Calculated properties

Crystal, Symmetry, System, Method, Remark, Result
Ti4RuCu3, Pmm2, -, r²SCAN, -, formation energy -0.17 eV/atom
Mo3 V5, P4/mmm, "+2.4% uniaxial strain along [001], other dimensions held", r²SCAN, -, average nearest-neighbour interatomic distance 2.649 angstrom; min. Mo–1NN distance 2.643 angstrom; longest Mo–X distance (X = first-shell neighbor) 2.669 angstrom
Pb2SeS, P4/mmm, +1.5% biaxial strain in the (001) plane, r²SCAN, -, unit-cell edge length a 4.366 angstrom; unit-cell edge length c 6.056 angstrom; theoretical density 7.559 g/cc; average nearest-neighbour interatomic distance 3.028 angstrom; min. S–1NN distance 3.028 angstrom; longest S–X distance (X = first-shell neighbor) 3.087 angstrom
Pb2SnZr3O9, P4/mmm, -, MACE-MPA-0 (machine-learned potential), -, lowest optical phonon frequency at Γ (imaginary shown as negative) -165.4 1/cm
Cd4HgS2Te3, Cm, -, HSE06, -, formation energy -0.54 eV/atom
Ba2 O5 Sc2, P4/mmm, at 9 GPa, PBEsol, -, V/N 14.4 A^3/atom
B1 Ga1 P2, R3m, -, HSE06, -, calculated minimum direct band gap 1.743 eV
Co8P8Te5Se3, P1, -2% biaxial strain in the (001) plane, PBEsol, doubtful: the cell isn't fully relaxed, calculated minimum direct band gap 0.479 eV
Ir4 Mg1 Sc1, F-43m, -, PBEsol, without LO-TO splitting, highest phonon wavenumber at q = 0 (without LO–TO splitting) 272 1/cm
As1 Cs1 Na2, Fm-3m, -, HSEsol, -, V/N 27.8 A^3/atom
Hf3 Zn2 Zr5, Amm2, -, vdW-DF-cx, doubtful: it includes the strain energy of another functional's geometry, formation energy -0.08 eV/atom
Te2 Zr1, R-3m, -, rev-vdW-DF2, -, DOS within ~0.2 eV of EF 0.332 states/eV per atom
CoPtBr6, C2/m, spins alternating (110) planes, r²SCAN, -, total magnetic moment per atom 0.00 μB per atom
Ge1 Si1, P-4m2, "+1.5% biaxial strain in the (100) plane, other dimensions held", B3LYP, -, calculated minimum direct band gap 1.725 eV; 50th-percentile optical transition energy 5.000 eV
ZrMoWO8, Cm, at 3 GPa, revTPSS, -, V/N 13.8 A^3/atom
Al2 Co5 Ti3, P4/mmm, -, WC, doubtful: it includes the strain energy of another functional's geometry, formation energy -0.53 eV/atom